Task: estimate the RPBE result for diffusion of the pair of substitutional Cu and a vacancy on Al sites along the Σ5 (210)[001] symmetric tilt grain boundary in L12 Al3Sc (remark: not checked against measurements).
Answer: defect segregation energy, E_seg, from the Al₃Sc bulk to the boundary (negative for attraction) -1.29 eV

Q: What does PBEsol give for diffusion of the interstitial O along the coincidence interface of Al3Sc(111) with N-terminated wurtzite AlN(000-1) (matched at 4:13 surface cells, rotated by 13.9°, AlN strained by 3.2% and 3.2%) (remark: the same calculation in r2SCAN missed its lab check; an idealized interface)?
A: The defect segregation energy, E_seg, from the Al₃Sc bulk to the boundary (negative for attraction) is -1.75 eV.